With r2SCAN+rVV10, we obtain for LaHgI5 (Pm, monoclinic) a vertical energy spacing from the valence band edge to the next band below of 0.28 eV, a minimum energy separation to the next conduction band for states near the CBM of 0.70 eV, a smallest energy separation to the next band among states near the valence band maximum of 0.18 eV, an energy separation between the CBM and the opposite-spin conduction band edge of 0.00 eV, an abs(Ev↑ − Ev↓) of 0.00 eV and an average in-plane electron effective mass of 0.46 mₑ. Calculations on hexagonal ZIS (P63mc, hexagonal) with r2SCAN+rVV10 yield a vertical energy spacing from the valence band edge to the next band below of 0.00 eV, a minimum energy separation to the next conduction band for states near the CBM of 0.39 eV, a smallest energy separation to the next band among states near the valence band maximum of 0.00 eV and an avg. intralayer hole eff. mass of 0.54 mₑ. Calculations on SrCoO2 (Fmmm, orthorhombic) with r2SCAN yield a vertical energy spacing from the valence band edge to the next band below of 0.44 eV, a minimum energy separation to the next conduction band for states near the CBM of 0.23 eV and a smallest energy separation to the next band among states near the valence band maximum of 0.30 eV. Calculations on CsCd4Sb2I3 (P-4m2, tetragonal) with r2SCAN+rVV10 yield a vertical energy spacing from the valence band edge to the next band below of 0.03 eV, a minimum energy separation to the next conduction band for states near the CBM of 0.74 eV, a smallest energy separation to the next band among states near the valence band maximum of 0.00 eV, an energy separation between the CBM and the opposite-spin conduction band edge of 0.00 eV and an abs(Ev↑ − Ev↓) of 0.00 eV. Calculations on alpha-zirconium nitride iodide with r2SCAN yield a vertical energy spacing from the valence band edge to the next band below of 0.24 eV, a minimum energy separation to the next conduction band for states near the CBM of 1.68 eV, a smallest energy separation to the next band among states near the valence band maximum of 0.16 eV and a r2SCAN mean in-plane electron effective mass me* of 0.32 mₑ. With r2SCAN+rVV10, we obtain for Zn7Se5Br4 (I-4m2, tetragonal) a vertical energy spacing from the valence band edge to the next band below of 0.00 eV, a minimum energy separation to the next conduction band for states near the CBM of 0.51 eV, a smallest energy separation to the next band among states near the valence band maximum of 0.00 eV and an average in-plane electron effective mass of 0.18 mₑ. Calculations on TlFeS2 (I-4m2, tetragonal) with r2SCAN+rVV10 yield a vertical energy spacing from the valence band edge to the next band below of 0.36 eV, a minimum energy separation to the next conduction band for states near the CBM of 0.13 eV and a smallest energy separation to the next band among states near the valence band maximum of 0.25 eV. Calculations on GaGeP (Pmn21) with r2SCAN yield a vertical energy spacing from the valence band edge to the next band below of 0.44 eV, a minimum energy separation to the next conduction band for states near the CBM of 0.00 eV, a smallest energy separation to the next band among states near the valence band maximum of 0.36 eV, an energy separation between the CBM and the opposite-spin conduction band edge of 0.00 eV, an abs(Ev↑ − Ev↓) of 0.00 eV and an average effective mass of the heavier carrier of 0.25 mₑ. With r2SCAN+rVV10, we obtain for CrBr2 (C2/m) a vertical energy spacing from the valence band edge to the next band below of 1.03 eV, a minimum energy separation to the next conduction band for states near the CBM of 1.77 eV and a smallest energy separation to the next band among states near the valence band maximum of 0.86 eV. Calculations on SnNCl (Pmmn, orthorhombic) with r2SCAN yield a vertical energy spacing from the valence band edge to the next band below of 1.28 eV, a minimum energy separation to the next conduction band for states near the CBM of 1.17 eV, a smallest energy separation to the next band among states near the valence band maximum of 0.14 eV and a r2SCAN mean in-plane electron effective mass me* of 0.25 mₑ. Calculations on InSn2Ta3O10 (P4/mmm, tetragonal) with r2SCAN yield a vertical energy spacing from the valence band edge to the next band below of 0.48 eV, a minimum energy separation to the next conduction band for states near the CBM of 0.00 eV, a smallest energy separation to the next band among states near the valence band maximum of 0.31 eV, an energy separation between the CBM and the opposite-spin conduction band edge of 0.00 eV and an abs(Ev↑ − Ev↓) of 0.00 eV.